First-principles data

InGaZnO4 (P2/m), Al on Zn's site next to interstitial O, Ga and Zn ordered in rows, charge 0, spin 1/2, about C1 symmetry, nucleus: Ga with 5 O at 1.82 to 2.18 Å, 1.82 Å from the atom with the most spin by PBEsol on HSE06 geometries (remark: this charge is never the stable one) -> e²qQ/h for ⁶⁹Ga -36.1 MHz, ∫(ρ↑ − ρ↓) dV over the atom's Voronoi cell -0.003 electrons
beta-Ga2O3 (C2/m), Al on Ga's site next to a vacancy of Ga, charge -1, spin 1, on the Ga site with 4 O at a mean 1.84 Å and the Ga site with 4 O at a mean 1.84 Å, about C2h symmetry, nucleus: Ga with 6 O at 1.92 to 2.11 Å, 3.46 Å from the atom with the most spin, mean of 2 alike by r2SCAN on HSE06 geometries -> e²qQ/h for ⁶⁹Ga 12.7 MHz, ∫(ρ↑ − ρ↓) dV over the atom's Voronoi cell -0.001 electrons
wurtzite GaN, nitrogen–aluminum defect pair (N_{i}–Al_{Ga}), charge +1, spin 1, about Cs symmetry, nucleus: Ga with 4 N at 1.90 to 1.96 Å, 1.96 Å from the atom with the most spin, mean of 2 alike by HSE06 -> e²qQ/h for ⁶⁹Ga 47.3 MHz, electric field gradient asymmetry parameter 0.15, ∫(ρ↑ − ρ↓) dV over the atom's Voronoi cell 0.030 electrons, s-orbital spin population in the atom's PAW sphere 0.005 electrons, site-projected net spin of p character (PAW sphere) 0.024 electrons, d contribution to the site's PAW-sphere spin magnetisation 0.013 electrons